Calculated properties

We ran optB88-vdW//rev-vdW-DF2 on the formation of Mo(NH2)I3* and HI* from Mo(NH2)I4* and H* on the (001) facet of β-Mo2N terminated by both molybdenum and nitrogen (remark: this method puts whole depositions too far uphill; the program warned about an electronic state; close to its periodic image, so may depend on the cell's size) and found that its ΔE_r (each adsorbed species calculated separately) is 0.97 eV.